First-principles data

Crystal & Symmetry & System & Method & Remark & Formation energy E_f [eV] \\
\hline
monoclinic hafnium tin selenide Hf₃SnSe₈ & P2/m, no. 10 & neutral H interstitial, 24-atom cell, from the pure elements & HSE06+D3(BJ) & doubtful: it includes the strain energy of another functional's geometry & 0.4 \\
rhombohedral CdAl₄P₄Se & R3m, no. 160 & neutral interstitial Al, 40-atom cell, from the pure elements & r2SCAN+D3(BJ)-ATM & doubtful: it includes the strain energy of another functional's geometry & 3.6 \\
orthorhombic magnesium scandium platinum silicide MgScPt₄Si₂ & Amm2, no. 38 & neutral Si vacancy (6-fold site), 24-atom cell, from the pure elements & r2SCAN+D3(BJ)-ATM & - & 2.4 \\
monoclinic LaNi₂GeN & C2/c, no. 15 & neutral Ni vacancy, 30-atom cell, from the pure elements & r2SCAN+rVV10 & doubtful: it includes the strain energy of another functional's geometry & 1.4 \\
triclinic TaMo₃Se₄Te₄ & P1, no. 1 & neutral Te antisite on the Se site (site 2 of 4), 24-atom cell, from the pure elements & HSE & doubtful: it includes the strain energy of another functional's geometry & 0.7 \\
trigonal Hf₃Mn₈Al intermetallic & P3m1, no. 156 & neutral Al antisite on the Mn site (next to 6 Mn), 36-atom cell, from the pure elements & SevenNet-0 (machine-learned potential) & - & -0.3 \\
Cs2Cu3SnF12 & R-3m & neutral Cu vacancy, 36-atom cell, from the pure elements & rMS-RPBEl & not the ground state; doubtful: it includes the strain energy of another functional's geometry & 3.4 \\
YAuSi & P63/mmc & neutral Y vacancy, 24-atom cell, from the pure elements & OFR2 & doubtful: it includes the strain energy of another functional's geometry & 4.2 \\
hexagonal manganese zinc gallium carbide Mn₄ZnGaC₂ & P6̄m2, no. 187 & neutral Ga vacancy, 32-atom cell, from the pure elements & PET-OMat-S (machine-learned potential) & - & 1.6 \\
tetragonal HfIrGa₅ intermetallic & P4/mmm, no. 123 & neutral interstitial Hf, 28-atom cell, from the pure elements & r2SCAN-L & doubtful: it includes the strain energy of another functional's geometry & 0.1 \\
monoclinic Sr₃MgAg₈ intermetallic & Cm, no. 8 & neutral Mg antisite on the Sr site (next to 12 Ag, 3 Mg and 1 Sr), 36-atom cell, from the pure elements & GGA-PBEsol & - & 0.3 \\
orthorhombic barium calcium zinc telluride BaCaZnTe₃ & Cmcm, no. 63 & neutral Ba antisite on the Ca site, 36-atom cell, from the pure elements & r²SCAN & - & 0.1 \\
cubic La₅Ru₃Al₂ intermetallic & I2₁3, no. 199 & neutral interstitial Al, 40-atom cell, from the pure elements & vdW-DF2 & doubtful: it includes the strain energy of another functional's geometry & 2.8 \\
tetragonal yttrium palladium gallium germanide Y₂Pd₄Ga₃Ge & P4̄m2, no. 115 & neutral Pd vacancy (site 3 of 3), 30-atom cell, from the pure elements & PET-OMat-S (machine-learned potential) & - & 1.4 \\
MgY2ZrO6 & P21/c & neutral O vacancy (site 3 of 3), 40-atom cell, from the pure elements & HSE & doubtful: it includes the strain energy of another functional's geometry & 6.8 \\
monoclinic scandium palladium silver oxide Sc₃PdAg₃O₈ & C2/m, no. 12 & neutral Sc antisite on the Ag site (site 2 of 2), 30-atom cell, from the pure elements & HSE & doubtful: it includes the strain energy of another functional's geometry & -5.8 \\
cubic TaNbMoMn intermetallic & F4̄3m, no. 216 & neutral Mn vacancy, 32-atom cell, from the pure elements & optPBE-vdW & - & 2.8 \\
trigonal Sc₃Ir₃Ge₂Si & P31m, no. 157 & neutral Ir vacancy, 27-atom cell, from the pure elements & PET-MAD-S 1.6 (machine-learned potential) & - & 2.3 \\
trigonal Zr₆CN₂ & P3̄1m, no. 162 & neutral N vacancy, 27-atom cell, from the pure elements & TM & doubtful: it includes the strain energy of another functional's geometry & 4.2 \\
WRh6Sn & P4/mmm & neutral Rh vacancy (next to 8 Rh and 4 Sn), 32-atom cell, from the pure elements & r²SCAN & - & 1.3 \\
orthorhombic Sr₄Cu₃Ga intermetallic & Pmm2, no. 25 & neutral Sr vacancy (next to 7 Cu and 6 Sr), 32-atom cell, from the pure elements & vdW-DF2 & doubtful: it includes the strain energy of another functional's geometry & 1.7 \\
Mg2RhAl4Ge2 & C2/m & neutral Rh interstitial, 36-atom cell, from the pure elements & r²SCAN & - & -1.5 \\
triclinic Rh₃CoNi₃Al₇ intermetallic & P1, no. 1 & neutral Co antisite on the Ni site (next to 8 Al, 2 Co and 4 Rh), 28-atom cell, from the pure elements & MACE-MPA-0 (machine-learned potential) & - & 0.1 \\
monoclinic Sc₄GeS₂ & P2₁/m, no. 11 & neutral Sc antisite on the Ge site, 28-atom cell, from the pure elements & r2SCAN+rVV10+SOC & doubtful: it includes the strain energy of another functional's geometry & 3.7 \\
HfGe2Si3N8 & R-3m & neutral N interstitial, 28-atom cell, from the pure elements & GGA-PBEsol & doubtful: two programs disagree under PBEsol & 2.9 \\
trigonal Mo₂V₂S₃Te₅ & P3m1, no. 156 & neutral Te vacancy (site 5 of 5), 36-atom cell, from the pure elements & r2SCAN+rVV10 & - & 0.4 \\
trigonal Hf₃Zr₃C₄N₂ & P3̄m1, no. 164 & neutral C antisite on the N site, 36-atom cell, from the pure elements & PET-MAD-S 1.6 (machine-learned potential) & - & 2.0 \\
Sc6Ag5Bi & Immm & neutral Ag vacancy (site 3 of 3), 24-atom cell, from the pure elements & r2SCAN+SOC & doubtful: it includes the strain energy of another functional's geometry & 1.3 \\
orthorhombic Rh₂Cd₅ intermetallic & Pbam, no. 55 & neutral Cd vacancy (site 3 of 3), 28-atom cell, Rh-rich & r2SCAN+SOC & doubtful: it includes the strain energy of another functional's geometry & 0.8 \\
tetragonal cesium potassium sodium telluride CsKNa₂Te₂ & P4mm, no. 99 & neutral Cs vacancy, 24-atom cell, from the pure elements & DFT-LDA & doubtful: it includes the strain energy of another functional's geometry & 3.1 \\
CuAl7 & P1 & neutral C interstitial, 32-atom cell, Cu-rich & MS1 & doubtful: it includes the strain energy of another functional's geometry & 1.2 \\
tetragonal MgIr₂In intermetallic & P4/mmm, no. 123 & neutral H interstitial, 32-atom cell, from the pure elements & GGA-PBEsol & - & -0.3 \\